formula  symmetry  case  theory  result
VCuTe2  P2_1/m, monoclinic  spins 90° spiral  HSE06  calculated VBM–CBM gap 0.0 eV
MnCo2Ni  I-4m2, tetragonal  on the lattice of WCo2Ni  PBEsol  total magnetic moment per atom 1.5 Bohr magnetons per atom